compound  system  theory  remark  areal density of Al(film)–Ru(electrode) contacts [per nm²]  minimum Al(film)–Ru(electrode) interatomic distance d_min [Å]  average Al(film)–Ru(electrode) contact distance [Å]
wurtzite AlN(0001) capacitor with Ru(0001) electrodes under short-circuit boundary conditions  8 cation planes thick, hcp Ru strained to fit the film, abrupt single-domain model, with 1/3 N added for each outermost cation at its top interface, polarized away from the top interface, at the interface that the polarization points toward  r2SCAN+rVV10  not checked against measurements  24.0  2.62  2.88